| Crystal | Symmetry | Theory | Result |
|---|---|---|---|
| Co8NiSi4B2 | No. 121 | r2SCAN meta-GGA | nearest neighbours (B–B) 2.09 Å; nearest neighbours (Co–B) 2.12 Å; nearest neighbours (Ni–Si) 2.26 Å |
| ThPu2N4 | No. 63 | r2SCAN meta-GGA | nearest neighbours (Pu–N) 2.21 Å; nearest neighbours (Th–N) 2.39 Å |
| KNa2NpI6 | R3 | r²SCAN+rVV10 | nearest neighbours (Np–I) 3.13 Å; nearest neighbours (Na–I) 3.14 Å; nearest neighbours (K–I) 3.39 Å |
| Na2PaHfSe4 | P2/m | r2SCAN meta-GGA | nearest neighbours (Hf–Se) 2.75 Å; nearest neighbours (Pa–Se) 2.87 Å; nearest neighbours (Na–Se) 2.90 Å |
| Mn2NbV3O12 | No. 1 | r²SCAN+U | nearest neighbours (V–O) 1.67 Å; nearest neighbours (Nb–O) 1.82 Å; nearest neighbours (Mn–O) 2.05 Å |
| Zr6VRh5 | No. 71 | r2SCAN meta-GGA | nearest neighbours (Zr–Rh) 2.72 Å; nearest neighbours (Zr–V) 2.87 Å |
| La3Sb2As | No. 71 | r²SCAN+rVV10 | nearest neighbours (La–As) 3.12 Å; nearest neighbours (La–Sb) 3.22 Å |
| Ti3Nb2MoB4 | No. 38 | r2SCAN meta-GGA | nearest neighbours (B–B) 1.79 Å; nearest neighbours (Mo–B) 2.38 Å; nearest neighbours (Ti–B) 2.39 Å; nearest neighbours (Nb–B) 2.41 Å |
| KPtTeO6 | No. 149 | r2SCAN meta-GGA | nearest neighbours (Te–O) 1.95 Å; nearest neighbours (Pt–O) 1.98 Å; nearest neighbours (K–O) 2.74 Å |
| Ba12Zn6In | No. 204 | r2SCAN meta-GGA | nearest neighbours (Zn–Zn) 2.53 Å; nearest neighbours (Ba–Zn) 3.41 Å; nearest neighbours (Ba–In) 4.10 Å |
| CdOH | No. 12 | r²SCAN+rVV10 | nearest neighbours (O–H) 0.97 Å; nearest neighbours (Cd–O) 2.29 Å |
| La6IrP2S3 | No. 12 | r²SCAN+rVV10 | nearest neighbours (La–Ir) 2.87 Å; nearest neighbours (La–P) 2.94 Å; nearest neighbours (La–S) 3.00 Å |
| Ag2PbZrF8 | No. 47 | r2SCAN meta-GGA | nearest neighbours (Zr–F) 2.07 Å; nearest neighbours (Ag–F) 2.42 Å; nearest neighbours (Pb–F) 2.44 Å |
| Pt5Ga3 | No. 65 | r2SCAN meta-GGA | nearest neighbours (Pt–Ga) 2.51 Å |
| BiCoF5 | C2/c | r²SCAN+U | nearest neighbours (Co–F) 1.98 Å; nearest neighbours (Bi–F) 2.22 Å |
| Li2Rh2GeO6 | No. 12 | r2SCAN meta-GGA | nearest neighbours (Ge–O) 1.88 Å; nearest neighbours (Rh–O) 2.02 Å; nearest neighbours (Li–O) 2.16 Å |
| Cs3KPo2O6 | No. 164 | r²SCAN+rVV10 | nearest neighbours (Po–O) 1.96 Å; nearest neighbours (K–O) 2.70 Å; nearest neighbours (Cs–O) 3.04 Å |
| CaMg3Ag2 | No. 194 | r2SCAN meta-GGA | nearest neighbours (Mg–Ag) 2.81 Å; nearest neighbours (Mg–Mg) 3.01 Å; nearest neighbours (Ca–Ag) 3.25 Å |
| NbVS4 | Pm | r²SCAN+rVV10 | nearest neighbours (V–S) 2.39 Å; nearest neighbours (Nb–S) 2.44 Å |
| RbNp2F11 | Ibam | r2SCAN meta-GGA | nearest neighbours (Np–F) 2.04 Å; nearest neighbours (Rb–F) 2.82 Å |
| Ag2Pt2US6 | C2/m | r2SCAN meta-GGA | nearest neighbours (Pt–S) 2.35 Å; nearest neighbours (Ag–S) 2.51 Å; nearest neighbours (U–S) 2.54 Å |
| La4RuPt | No. 15 | r2SCAN meta-GGA | nearest neighbours (La–Ru) 2.65 Å; nearest neighbours (La–Pt) 3.07 Å |
| K4EuGe2Se6 | No. 5 | r²SCAN+rVV10 | nearest neighbours (Ge–Se) 2.38 Å; nearest neighbours (Eu–Se) 3.10 Å; nearest neighbours (K–Se) 3.17 Å |
| Rb2Cu3AcF12 | No. 166 | r2SCAN meta-GGA | nearest neighbours (Cu–F) 1.87 Å; nearest neighbours (Ac–F) 2.56 Å; nearest neighbours (Rb–F) 2.70 Å |
| MgFeSi4O10 | No. 130 | r²SCAN+U | nearest neighbours (Si–O) 1.60 Å; nearest neighbours (Fe–O) 2.04 Å; nearest neighbours (Mg–O) 2.10 Å |
| SrAl2(PO4)2F2 | No. 19 | r2SCAN meta-GGA | nearest neighbours (P–O) 1.52 Å; nearest neighbours (Al–F) 1.81 Å; nearest neighbours (Sr–O) 2.46 Å |
| TiRhAl5 | P4/mmm | r2SCAN meta-GGA | nearest neighbours (Rh–Al) 2.48 Å; nearest neighbours (Al–Al) 2.77 Å; nearest neighbours (Ti–Al) 2.81 Å |
| Na4La3YTe8 | No. 166 | r²SCAN+rVV10 | nearest neighbours (Y–Te) 3.12 Å; nearest neighbours (La–Te) 3.21 Å; nearest neighbours (Na–Te) 3.22 Å |
| La3GaTe6 | No. 36 | r²SCAN+rVV10 | nearest neighbours (Ga–Te) 2.62 Å; nearest neighbours (La–Te) 3.14 Å |
| ScHfZr14 | No. 38 | r2SCAN meta-GGA | nearest neighbours (Sc–Zr) 3.04 Å; nearest neighbours (Zr–Zr) 3.04 Å; nearest neighbours (Hf–Zr) 3.07 Å |
| Zr3Fe8Ir | R3m | r2SCAN meta-GGA | nearest neighbours (Fe–Fe) 2.45 Å; nearest neighbours (Zr–Fe) 2.80 Å; nearest neighbours (Fe–Ir) 2.85 Å |
| Sr2Rh2Cu15 | No. 166 | r2SCAN meta-GGA | nearest neighbours (Cu–Cu) 2.45 Å; nearest neighbours (Rh–Rh) 2.52 Å; nearest neighbours (Sr–Rh) 3.03 Å |